formula; system; functional; remark; excess energy per surface area (mean of both faces, relative to the crystal and free H2O at 0 K) [J/m²]; energy relative to the bulk monoclinic (P21/c) phase and free H2O at 0 K [meV per cation]
unsupported 6-cation-layer (001) slab cleaved from ferroelectric o-Hf0.5Zr0.5O2 (Pca21); H2O coverage of 1 per 26 Å² on each side, polar axis along [001], Hf and Zr on alternating planes, faces identified by the as-cut polarization; HSE06 on r2SCAN+rVV10 geometries; "not checked against measurements; the film left that phase as it relaxed, and what it became depends on the search"; 0.384; 172.8